Relaxed structures from a DFT study of the aqueous oxidation of the Ga-N bond of GaCl2(H2O)-NH2 (a cluster model of GaN) by Br2; 3 further explicit waters, multistep oxidation

They can include metastable forms and fragments. Learned potentials proposed many of the starting structures.

An intermediate (2 Br, 2 Cl, 1 Ga, 10 H, 1 N and 4 O atoms, singlet), relaxed in B3LYP-D4 in a continuum of water:
20
pbc="F F F"
O 1.141 1.097 0.18
Ga 2.155 0.281 -1.213
Cl 4.272 0.46 -0.662
Cl 1.61 1.287 -3.082
N 1.61 -1.592 -1.29
Br -3.147 -2.214 -0.95
Br -0.48 -1.887 -1.189
O 0.314 -0.335 2.152
O -2.295 0.11 1.328
O -1.197 2.051 -0.29
H 0.92 0.523 0.997
H 0.247 1.523 -0.085
H 1.995 -2.139 -0.512
H 1.919 -2.046 -2.157
H -0.653 -0.238 1.979
H 0.461 0.062 3.025
H -2.673 -0.598 0.763
H -2.997 0.341 1.956
H -1.493 1.91 -1.203
H -1.71 1.405 0.254

An intermediate (2 Br, 2 Cl, 1 Ga, 10 H, 1 N and 4 O atoms, singlet), relaxed in B3LYP-D4 in a continuum of water:
20
pbc="F F F"
O 0.448 0.372 -2.308
Ga -1.749 1.27 1.396
Cl -3.856 0.977 0.848
Cl -0.677 2.562 -0.05
N -0.869 -0.517 1.228
Br -1.517 -1.854 2.425
Br -1.449 1.993 3.605
O -1.203 -1.583 -1.299
O 1.824 -0.277 1.672
O 2.765 -0.211 -0.884
H -2.114 -1.459 -1.609
H -1.007 -0.919 0.261
H 1.98 -0.037 -1.453
H 3.091 -1.081 -1.162
H -0.667 -0.928 -1.804
H 0.096 1.16 -1.857
H 0.511 0.615 -3.245
H 0.172 -0.436 1.41
H 2.011 0.589 2.066
H 2.21 -0.237 0.758

An intermediate (2 Br, 2 Cl, 1 Ga, 10 H, 1 N and 4 O atoms, singlet), relaxed in B3LYP-D4 in a continuum of water:
20
pbc="F F F"
O 1.185 0.444 -1.177
Ga -0.597 0.092 -1.719
Cl -0.658 -1.447 -3.259
Cl -1.6 1.966 -2.204
N -1.433 -0.627 -0.049
Br -3.26 -1.147 -0.224
Br 0.126 -3.211 1.175
O 2.455 -1.696 -0.557
O -1.319 1.48 1.802
O 1.19 2.068 0.804
H 1.719 -0.401 -0.942
H -1.976 2.177 1.643
H -1.413 0.114 0.695
H -0.924 -1.473 0.328
H 1.802 -2.243 -0.053
H 2.666 -2.217 -1.349
H -1.402 1.26 2.744
H 0.326 1.903 1.251
H 1.869 1.87 1.469
H 1.244 1.089 -0.378

An intermediate (2 Br, 2 Cl, 1 Ga, 10 H, 1 N and 4 O atoms, singlet), relaxed in B3LYP-D4 in a continuum of water:
20
pbc="F F F"
O -1.46 1.167 0.395
Ga 0.006 0.713 -0.927
Cl -1.372 0.677 -2.75
Cl 0.73 2.904 -0.998
N 1.724 0.19 -2.074
Br 1.844 -1.484 -2.99
Br 0.752 -2.382 2.209
O -1.86 -0.367 2.467
O 1.338 0.436 0.696
O -0.409 -1.267 -0.599
H -1.6 0.553 1.191
H -1.394 2.071 0.746
H 2.554 0.237 -1.471
H 1.85 0.905 -2.8
H -1.144 -1.041 2.502
H -2.681 -0.876 2.371
H 1.239 -0.378 1.256
H 1.347 1.188 1.312
H -1.324 -1.537 -0.786
H -0.139 -1.707 0.249
